DFT results

crystal, space group, method, result
silver manganese chromium chloride AgMnCrCl6, "P-31c, No. 163", r²SCAN+U, occupation n_4d per Ag atom 9.9; normalized first moment of the occupied Ag 4d projected density of states about the VBM -1.82 eV; occupation n_3d per Mn atom 5.2; normalized first moment of the occupied Mn 3d projected density of states about the VBM -3.08 eV; occupation n_3d per Cr atom 4.4; normalized first moment of the occupied Cr 3d projected density of states about the VBM -2.91 eV
potassium cobalt scandium bromide KCoScBr6, "C2, No. 5", r²SCAN+U+rVV10, occupation n_3p per K atom 6.0; normalized first moment of the occupied K 3p projected density of states about the VBM -11.95 eV; occupation n_3d per Co atom 7.3; normalized first moment of the occupied Co 3d projected density of states about the VBM -3.16 eV; occupation n_3d per Sc atom 1.5; occupation n_4p per Br atom 5.5
barium silver germanide Ba2AgGe, "P21/m, No. 11", r²SCAN, "occupation n_5p per Ba atom 6.0; barium 5p band centre (filled states only, Fermi level at zero) -14.15 eV; occupation n_4d per Ag atom 9.9; silver 4d band centre (filled states only, Fermi level at zero) -4.88 eV; occupation n_4s per Ge atom 1.8; germanium 4s band centre (filled states only, Fermi level at zero) -7.79 eV"
barium platinum rhenium oxide Ba4PtRe2O12, "C2/m, No. 12", r²SCAN, occupation n_2p per O atom 5.0; normalized first moment of the occupied O 2p projected density of states about the VBM -3.65 eV